DFT results

manganese fluorotitanate (Fm-3m, No. 225), (0 0 1) slab, 7.9 Å thick film
functional: HSE06
magnetic moment: 0.6 μB/atom

NiSe4V2, slab model of the (010) surface, roughly 8 Å in thickness, outermost Se sites occupied by Te
functional: vdW-DF-cx
work function: 4.7 eV

InAlGa2P3Sb (Pm)
functional: HSE06
formation energy: -0.4 eV/atom

MoPt4Si6V (Pm, No. 6), neutral vacancy on the silicon sublattice (site 5 of 6), 24-atom supercell, elemental reference states
functional: r2SCAN
formation energy: 3.1 eV

Au2Cu2SbSn (I4mm, No. 107), (1 0 0) slab, 6.2 Å thick film
functional: HSE06
remark: doubtful: it includes the strain energy of another functional's geometry
surface energy: 0.8 J/m2

Cl4O2Pd3Pt (C2/m, No. 12)
functional: r2SCAN
remark: doubtful
electron effective mass: 1.33 m_e

Pd4Zn5Zr (P4/mmm, No. 123), neutral vacancy on the zirconium sublattice, 40 atoms per supercell
functional: r2SCAN
mean outward shift of the defect site's first shell of neighbours: -0.061 Å
largest shift of a host atom: 0.122 Å

AlBaF6Li (P312, No. 149)
functional: PBEsol
shear modulus (Hill average): 25.51 GPa
Young's modulus (Hill average): 66.73 GPa
elastic constant C11: 88.36 GPa
elastic constant C12: 36.75 GPa
elastic constant C13: 43.40 GPa

AgCa4CuN2 (Amm2, No. 38), (0 1 0) slab, 3.5 Å thick film
functional: PET-OMAD-S (machine-learned potential)
surface energy: 0.8 J/m2

TiSnPtS6 (R3), sheet, 2 layers
functional: mTASK
electron effective mass: 1.20 m_e

Co4Ge6Mg (I-42m, No. 121)
functional: r2SCAN
formation energy: -0.1 eV/atom

Hf4FeSi (P4/mcc), (101) surface, 8.2 Å film
functional: LDA
work function: 3.6 eV

HfMo2N4Ti (C2/m, No. 12), (0 1 0) slab, 4.3 Å thick film
functional: LDA
work function: 3.5 eV

Nb2CuAl3 (P63/mmc), Pd substituting for Cu, 25% Pd
functional: PBEsol
density of states within about 0.4 eV of the Fermi level: 0.385 states/eV per atom

MoTa2W (P4/mmm, No. 123), (1 1 0) slab, 6.8 Å thick film
functional: r2SCAN
mean distance to the nearest neighbour: 2.762 Å
distance between the film's outermost nuclei: 4.535 Å
shortest distance between two atoms: 2.756 Å

Ag2CuNi3O6 (C2/m, No. 12)
functional: r2SCAN
density: 6.959 g/cm³
mean distance to the nearest neighbour: 1.913 Å
lattice constant a: 5.042 Å
lattice constant b: 8.763 Å
lattice constant c: 6.178 Å
β of the conventional cell: 105.4 °